DFT results

crystal  case  theory  remark  shortest bond length Ge-Ge [Å]  longest bond length Ge-Ge [Å]  bond length Ge-Hf (to the adsorbate) [Å]
unpassivated germanium (100) in the p(2×2) tilted-dimer structure  surface Ge atom (bonded to 4 Ge, and to Hf of the adsorbate; 1.8 Å below the adsorbate-free surface's top heavy atom) beside the adsorbed product of the step Hf(NMe2)3* → Hf(NMe2)2* + NMe2* (earlier: Hf(NMe2)4 dissociates at its bond to NMe2), coverage 0.78 per nm²  r2SCAN+rVV10  the product may have lower forms  2.46  2.59  2.77